Computed values

[GGA-PBEsol] Fe2 Nb1 V1 (space group P4/mmm, tetragonal): polycrystalline longitudinal elastic wave velocity vl = 6.490 km s⁻¹, transverse elastic wave velocity in the polycrystal = 3.202 km s⁻¹, elastic Debye temperature θD = 461.6 K
[PET-OMat-S+D3(BJ) (machine-learned potential)] Au1 Ti1 Tl1 (space group F-43m, cubic): polycrystalline longitudinal elastic wave velocity vl = 3.621 km s⁻¹, transverse elastic wave velocity in the polycrystal = 1.756 km s⁻¹, elastic Debye temperature θD = 212.5 K
[PET-OMAD-S (machine-learned potential)] Li1 Rh1 Sn1 Zr1 (space group F-43m, cubic): polycrystalline longitudinal elastic wave velocity vl = 5.044 km s⁻¹, transverse elastic wave velocity in the polycrystal = 2.716 km s⁻¹, elastic Debye temperature θD = 355.3 K
[GGA-PBEsol] Al1 Ga4 N3 P2 (space group C2, monoclinic): polycrystalline longitudinal elastic wave velocity vl = 6.974 km s⁻¹, transverse elastic wave velocity in the polycrystal = 3.946 km s⁻¹, elastic Debye temperature θD = 538.8 K
[r²SCAN] Mg2CrFeAl2O8 (space group Imm2) (remark: not the ground state): polycrystalline longitudinal elastic wave velocity vl = 8.551 km s⁻¹, transverse elastic wave velocity in the polycrystal = 4.394 km s⁻¹, elastic Debye temperature θD = 682.5 K
[PET-MAD-S 1.6 (machine-learned potential)] Be1 Cd3 Te4 (space group P-43m, cubic): polycrystalline longitudinal elastic wave velocity vl = 3.417 km s⁻¹, transverse elastic wave velocity in the polycrystal = 1.768 km s⁻¹, elastic Debye temperature θD = 186.6 K
[MACE-MPA-0 (machine-learned potential)] Bi1 In1 Ni1 (space group F-43m, cubic): polycrystalline longitudinal elastic wave velocity vl = 3.283 km s⁻¹, transverse elastic wave velocity in the polycrystal = 1.669 km s⁻¹, elastic Debye temperature θD = 197.3 K
[GGA-PBEsol] Ge4 Mo1 Ta1 Ti4 Zr2 (space group I4mm, tetragonal): polycrystalline longitudinal elastic wave velocity vl = 5.531 km s⁻¹, transverse elastic wave velocity in the polycrystal = 2.817 km s⁻¹, elastic Debye temperature θD = 369.6 K
[GGA-PBEsol] La4 P1 S2 Se1 (space group I-4m2, tetragonal): polycrystalline longitudinal elastic wave velocity vl = 4.929 km s⁻¹, transverse elastic wave velocity in the polycrystal = 2.743 km s⁻¹, elastic Debye temperature θD = 308.1 K
[GGA-PBEsol] Li2 Mg1 S3 Se1 Zr1 (space group Pm, monoclinic): polycrystalline longitudinal elastic wave velocity vl = 5.357 km s⁻¹, transverse elastic wave velocity in the polycrystal = 3.148 km s⁻¹, elastic Debye temperature θD = 396.4 K
[SevenNet-l3i5 (machine-learned potential)] Ba2 Mg1 O6 Se1 (space group Fm-3m, cubic): polycrystalline longitudinal elastic wave velocity vl = 5.979 km s⁻¹, transverse elastic wave velocity in the polycrystal = 3.436 km s⁻¹, elastic Debye temperature θD = 480.9 K
[MACE-MPA-0 (machine-learned potential)] Co1 Ga1 Mn1 Ta1 (space group F-43m, cubic): polycrystalline longitudinal elastic wave velocity vl = 5.333 km s⁻¹, transverse elastic wave velocity in the polycrystal = 2.792 km s⁻¹, elastic Debye temperature θD = 392.3 K
[MACE-MPA-0 (machine-learned potential)] MnIrCoPb (space group Imm2): polycrystalline longitudinal elastic wave velocity vl = 4.101 km s⁻¹, transverse elastic wave velocity in the polycrystal = 1.675 km s⁻¹, elastic Debye temperature θD = 225.3 K
[r²SCAN] antiperovskite Sr₃SnO (space group Pm-3m, cubic): polycrystalline longitudinal elastic wave velocity vl = 4.597 km s⁻¹, transverse elastic wave velocity in the polycrystal = 2.874 km s⁻¹, elastic Debye temperature θD = 312.9 K
[LDA] H6 Ru1 Sr2 (space group Fm-3m, cubic): polycrystalline longitudinal elastic wave velocity vl = 4.777 km s⁻¹, transverse elastic wave velocity in the polycrystal = 2.774 km s⁻¹, elastic Debye temperature θD = 406.6 K
[SevenNet-l3i5 (machine-learned potential)] Cu1 F6 K2 Na1 (space group Fm-3m, cubic) (remark: not the ground state): polycrystalline longitudinal elastic wave velocity vl = 4.923 km s⁻¹, transverse elastic wave velocity in the polycrystal = 2.712 km s⁻¹, elastic Debye temperature θD = 368.1 K
[PET-OMat-S (machine-learned potential)] SrLaCoH6 (space group F-43m): polycrystalline longitudinal elastic wave velocity vl = 4.642 km s⁻¹, transverse elastic wave velocity in the polycrystal = 2.577 km s⁻¹, elastic Debye temperature θD = 383.6 K
[GGA-PBEsol] Al1 Co1 Cu2 (space group R3m, rhombohedral): polycrystalline longitudinal elastic wave velocity vl = 5.654 km s⁻¹, transverse elastic wave velocity in the polycrystal = 2.891 km s⁻¹, elastic Debye temperature θD = 423.6 K
[GGA-PBEsol] Ge4 Ni1 Pd1 Pt6 (space group Pm, monoclinic) (remark: doubtful: it relaxed to a cell whose proportions differ from the given one's by over 8%): polycrystalline longitudinal elastic wave velocity vl = 4.021 km s⁻¹, transverse elastic wave velocity in the polycrystal = 1.632 km s⁻¹, elastic Debye temperature θD = 223.3 K
[PET-MAD-S 1.6 (machine-learned potential)] K2 P1 Rb1 (space group Fm-3m, cubic): polycrystalline longitudinal elastic wave velocity vl = 3.285 km s⁻¹, transverse elastic wave velocity in the polycrystal = 1.635 km s⁻¹, elastic Debye temperature θD = 172.3 K
[PET-MAD-S 1.6 (machine-learned potential)] In3 S4 (space group Fd-3m, cubic): polycrystalline longitudinal elastic wave velocity vl = 4.247 km s⁻¹, transverse elastic wave velocity in the polycrystal = 1.902 km s⁻¹, elastic Debye temperature θD = 221.1 K
[PET-OMAD-S (machine-learned potential)] Pd1 Ru1 Sb1 (space group F-43m, cubic): polycrystalline longitudinal elastic wave velocity vl = 4.815 km s⁻¹, transverse elastic wave velocity in the polycrystal = 2.306 km s⁻¹, elastic Debye temperature θD = 293.6 K
[GGA-PBEsol] Ni1 Pt3 Si4 (space group Pm, monoclinic): polycrystalline longitudinal elastic wave velocity vl = 5.221 km s⁻¹, transverse elastic wave velocity in the polycrystal = 2.709 km s⁻¹, elastic Debye temperature θD = 373.3 K
[GGA-PBEsol] Co6Mg3AlSi2 (space group Immm): polycrystalline longitudinal elastic wave velocity vl = 7.170 km s⁻¹, transverse elastic wave velocity in the polycrystal = 4.210 km s⁻¹, elastic Debye temperature θD = 616.2 K
[GGA-PBEsol] Ag1 Ca2 Cu1 La2 Pd2 (space group Cm, monoclinic): polycrystalline longitudinal elastic wave velocity vl = 3.618 km s⁻¹, transverse elastic wave velocity in the polycrystal = 1.804 km s⁻¹, elastic Debye temperature θD = 208.0 K
[GGA-PBEsol] B1 Ga1 In1 P3 (space group Cm, monoclinic): polycrystalline longitudinal elastic wave velocity vl = 6.254 km s⁻¹, transverse elastic wave velocity in the polycrystal = 3.625 km s⁻¹, elastic Debye temperature θD = 454.7 K
[r²SCAN] half-Heusler TiIrAs: polycrystalline longitudinal elastic wave velocity vl = 5.235 km s⁻¹, transverse elastic wave velocity in the polycrystal = 2.619 km s⁻¹, elastic Debye temperature θD = 339.1 K
[GGA-PBEsol] B2 N1 P1 (space group Pmc2₁, orthorhombic): polycrystalline longitudinal elastic wave velocity vl = 12.76 km s⁻¹, transverse elastic wave velocity in the polycrystal = 8.204 km s⁻¹, elastic Debye temperature θD = 1310 K
[GGA-PBEsol] Al2 Ga1 Li3 O6 (space group C2/m, monoclinic): polycrystalline longitudinal elastic wave velocity vl = 8.274 km s⁻¹, transverse elastic wave velocity in the polycrystal = 4.940 km s⁻¹, elastic Debye temperature θD = 803.2 K
[r²SCAN] As1 Rh1 Te1 (space group P2₁3, cubic): polycrystalline longitudinal elastic wave velocity vl = 5.327 km s⁻¹, transverse elastic wave velocity in the polycrystal = 3.150 km s⁻¹, elastic Debye temperature θD = 383.4 K
[HSE06] C1 Nb1 Ta1 (space group Pmc2₁, orthorhombic): polycrystalline longitudinal elastic wave velocity vl = 6.431 km s⁻¹, transverse elastic wave velocity in the polycrystal = 3.688 km s⁻¹, elastic Debye temperature θD = 508.8 K
[MACE-MPA-0+D3(BJ) (machine-learned potential)] half-Heusler ZrNiGe (space group F-43m): polycrystalline longitudinal elastic wave velocity vl = 5.977 km s⁻¹, transverse elastic wave velocity in the polycrystal = 3.213 km s⁻¹, elastic Debye temperature θD = 418.7 K